YGe2TaO8 (I-4m2, tetragonal)
functional: GGA-PBE
harmonic average of the effective mass of holes over crystal directions: 2.671 m_e

SiGeC2O8 (P1, triclinic)
functional: rev-vdW-DF2
remark: doubtful
harmonic average of the effective mass of holes over crystal directions: 4.629 m_e

Sn2ZrTiO6 (tin zirconium titanium oxide) (I4mm, tetragonal)
functional: GGA-PBEsol
harmonic average of the effective mass of holes over crystal directions: 0.468 m_e
maximum zone-centre phonon frequency ω_max of the modelled cell: 808.1 1/cm

KNa5Sb2 (potassium sodium antimonide) (P3m1, trigonal)
functional: DFT-LDA
harmonic average of the effective mass of holes over crystal directions: 0.604 m_e
alloy formation enthalpy from the P63/mmc parent compounds Na3Sb and K3Sb: 2.763 meV per atom

Al3GaTeSe3 (Cm)
functional: DFT-LDA
harmonic average of the effective mass of holes over crystal directions: 0.321 m_e

Sc2AlInN4 (scandium aluminum indium nitride) (Cm, monoclinic)
functional: r2SCAN+D3(BJ)
harmonic average of the effective mass of holes over crystal directions: 0.552 m_e
polycrystalline shear modulus in the Voigt-Reuss-Hill approximation: 144.3 GPa
aggregate Young's modulus Y (VRH): 354.7 GPa
maximum zone-centre phonon frequency ω_max of the modelled cell: 674.5 1/cm
alloy formation enthalpy from the C2/m parent compounds ScInN2 and ScAlN2: 30.86 meV per atom

TiO2 (P42/nmc)
functional: GGA-PBEsol
remark: doubtful
harmonic average of the effective mass of holes over crystal directions: 1.140 m_e
experiment: TiO2 (anatase, I41/amd): hole mass 0.8 m_e (298 K)

Al4SiO8 (C2/m, monoclinic)
functional: GGA-PBEsol
harmonic average of the effective mass of holes over crystal directions: 4.351 m_e

Sc5InN6 (scandium indium nitride) (C2/m, monoclinic)
functional: GGA-PBEsol
harmonic average of the effective mass of holes over crystal directions: 0.488 m_e

Sc2InAl3Mg3O12 (Cm)
functional: GGA-PBEsol
remark: doubtful
harmonic average of the effective mass of holes over crystal directions: 2.391 m_e

CdGeBr4Cl2, isolated sheet
functional: optB88-vdW
remark: doubtful
harmonic average of the effective mass of holes over crystal directions: 2.107 m_e

Bi2Sb2PO4Cl (Cm, monoclinic)
functional: GGA-PBE
remark: doubtful
harmonic average of the effective mass of holes over crystal directions: 1.283 m_e

Ge3SnSi2N8 (C2, monoclinic)
functional: r²SCAN
remark: doubtful
harmonic average of the effective mass of holes over crystal directions: 1.401 m_e

BiSbSe2S (R3m, rhombohedral)
functional: PBE+D3(BJ)
harmonic average of the effective mass of holes over crystal directions: 0.437 m_e
polycrystalline shear modulus in the Voigt-Reuss-Hill approximation: 24.36 GPa
aggregate Young's modulus Y (VRH): 60.34 GPa
elastic modulus C11: 89.68 GPa
elastic modulus C12: 26.53 GPa
elastic modulus C13: 23.23 GPa

selenium disulfide (SeS2) (C2, monoclinic)
functional: PBE+D3(BJ)
harmonic average of the effective mass of holes over crystal directions: 0.472 m_e
mixing energy relative to Se and S in the P3221 structure: 22.92 meV per atom

Al2In2P2AsSb (Pmm2, orthorhombic)
functional: DFT-LDA
harmonic average of the effective mass of holes over crystal directions: 0.152 m_e
polycrystalline shear modulus in the Voigt-Reuss-Hill approximation: 34.64 GPa
aggregate Young's modulus Y (VRH): 88.76 GPa
maximum zone-centre phonon frequency ω_max of the modelled cell: 389.8 1/cm
Poisson's ratio (Voigt–Reuss–Hill average): 0.281
Vickers hardness predicted by an empirical model: 5.230 GPa

tritin tetroxide (Sn3O4) (P42/mbc, tetragonal)
functional: optB86b-vdW
harmonic average of the effective mass of holes over crystal directions: 1.065 m_e

BaPbZrSnO6 (F-43m, cubic)
functional: WC
remark: doubtful
harmonic average of the effective mass of holes over crystal directions: 1.406 m_e

bismuth telluroiodide (BiTeI) (P3m1, trigonal)
functional: DFT-LDA
harmonic average of the effective mass of holes over crystal directions: 0.527 m_e

GaAl4P4As (R3m, rhombohedral)
functional: AM05
harmonic average of the effective mass of holes over crystal directions: 0.315 m_e

Zn5Se4Te (R3m, rhombohedral)
functional: GGA-PBEsol
harmonic average of the effective mass of holes over crystal directions: 0.275 m_e

ZrGeSi4O12 (C222, orthorhombic)
functional: r²SCAN
remark: doubtful
harmonic average of the effective mass of holes over crystal directions: 2.498 m_e

ScGa3O6 (scandium gallium oxide) (R-3, rhombohedral)
functional: GGA-PBEsol
remark: doubtful
harmonic average of the effective mass of holes over crystal directions: 2.239 m_e

LiBaPdH3 (lithium barium palladium hydride) (P63/mmc, hexagonal)
functional: GGA-PBE
harmonic average of the effective mass of holes over crystal directions: 0.475 m_e
polycrystalline shear modulus in the Voigt-Reuss-Hill approximation: 16.63 GPa
aggregate Young's modulus Y (VRH): 43.66 GPa
elastic modulus C11: 72.43 GPa
elastic modulus C12: 36.23 GPa
elastic modulus C13: 7.77 GPa

Si3As3N (P63/m, hexagonal)
functional: GGA-PBEsol
remark: doubtful: the gap is so narrow that the bands may be inverted
harmonic average of the effective mass of holes over crystal directions: 0.287 m_e

YGa2Sc9N12 (yttrium gallium scandium nitride) (C2/m, monoclinic)
functional: GGA-PBE
harmonic average of the effective mass of holes over crystal directions: 0.348 m_e
alloy formation enthalpy from the Cmmm parent compounds YSc3N4 and GaSc3N4: 11.75 meV per atom

Mg3Zn3Al4N8 (magnesium zinc aluminum nitride) (C2, monoclinic)
functional: GGA-PBEsol
remark: doubtful
harmonic average of the effective mass of holes over crystal directions: 1.153 m_e

Si2GeS6 (C2, monoclinic)
functional: GGA-PBEsol
remark: doubtful
harmonic average of the effective mass of holes over crystal directions: 2.674 m_e

SiGeCO6 (P2, monoclinic)
functional: GGA-PBEsol
remark: doubtful
harmonic average of the effective mass of holes over crystal directions: 1.591 m_e

WSSe (R3m, rhombohedral)
functional: DFT-LDA
harmonic average of the effective mass of holes over crystal directions: 0.693 m_e

AlInO3 (aluminum indium oxide) (R3c, rhombohedral)
functional: DFT-LDA
harmonic average of the effective mass of holes over crystal directions: 2.620 m_e

Ga2Al3As5 (R3m)
functional: GGA-PBE
harmonic average of the effective mass of holes over crystal directions: 0.145 m_e